Computed values

compound, symmetry, method, density of electronic states g(E) within roughly 0.4 eV on either side of the Fermi level [states/eV per atom]
Cu1 Rh9 Ti2, P4/mmm, DFT (PBEsol), 0.942